DFT results

compound & space group & system & theory & remark & result \\
\hline
Y2Ni3Cu & P63/mmc & - & LDA & - & D(E) averaged from about 0.4 eV below to about 0.4 eV above E$_{F}$ 0.606 states/eV per atom \\
AlCuMg$_{2}$ & P6$_{3}$/mmc & - & PBEsol & - & formation energy -0.1 eV atom⁻¹ \\
NiTiHf$_{2}$ & P4/mmm & (110) surface plane, d$_{slab}$ = 11.0 Å & HSE06 & doubtful: it includes the strain energy of another functional's geometry & surface energy per unit area 1.7 J m-2 \\
Na$_{2}$K$_{2}$SSe & P4mm & - & HSE12 & - & calculated largest spacing between adjacent energy levels near the Fermi level 3.470 eV; calculated HOMO-LUMO gap 3.470 eV \\